Computed values

Task: estimate the r2SCAN+rVV10 result for the (101) surface of HgCd2Te3 [Cc] (ending in HgCd2Te3 over HgCd2Te3, from the bulk band edges).
Answer: electron affinity χ 4.75 eV

Task: estimate the DFT (r2SCAN) result for the (110) face of full-Heusler Co$_2$VGa (outermost layer Co$_2$VGa, subsurface Co$_2$VGa).
Answer: electron work function 4.75 eV

Q: What does r2SCAN with HSE06 band edges give for the point defect Mg$_{Cu}$ in monoclinic Cu$_2$CdSiTeSe$_3$ [Cm] (at the defect's most favorable μ limit)?
A: The defect formation energy of the +1 charge state for E$_F$ at the valence band edge is 0.11 eV and the defect formation energy of the 0 charge state for E$_F$ at the valence band edge is 1.47 eV.

Q: What does DFT (r2SCAN) give for a random alloy of Nb0.5Mn0.5B2 [P6/mmm]?
A: The enthalpy of mixing is 29.4 meV/atom, the interaction parameter Ω is 0.353 eV per shared site, the theoretical density is 6.00 g/cc and the relative volume of mixing ΔV$_{mix}$/V$_{Vegard}$ is 3.3 %.

Q: What does DFT (r2SCAN) give for the (100) face of orthorhombic CaPtSb [Pnma] (outermost layer Ca, subsurface PtSb)?
A: The electron work function is 2.43 eV.

Q: What does hybrid DFT (HSE06) give for the (10$\bar{1}$0) face of 6H-perovskite Ba$_3$CaRu$_2$O$_9$ (outermost layer 2 Ba (out of Ba$_2$Ru$_2$), subsurface 2 O, 2 O, 2 Ru (out of Ba$_2$Ru$_2$) and 4 O, from the bulk band edges)?
A: The ionization potential (IP) is 4.46 eV.

Task: estimate the r2SCAN+rVV10 result for the (110) face of monoclinic C$_{12}$H$_8$N$_4$S$_4$Zn [C2/c] (outermost layer H, subsurface S (out of CS), S, C (out of CS), S and C, from the bulk band edges).
Answer: ionization potential (IP) 5.77 eV

Task: estimate the DFT (r2SCAN) result for tantalum dissolved at low concentration in cubic ScV$_2$Al$_{20}$ [Fd$\bar{3}$m] (remark: it replaces Al).
Answer: dissolution energy at saturation 0.13 eV and solute misfit volume -2.7 Å³ per solute atom